Computed values

| compound | method | remark | surface reaction energy ΔE, each adsorbate in its own cell [eV] |
|---|---|---|---|
| Langmuir–Hinshelwood step cyclo[C(C(CH₂)(CH₃))CHCHC(CH₃)CHCH](a) + O(a) → cyclo[C(C(CH₂)₂)CHCHC(CH₃)CHCH](a) + OH(a) over Ru(10-15) | optB88-vdW//rev-vdW-DF2 | not checked against measurements | 0.18 |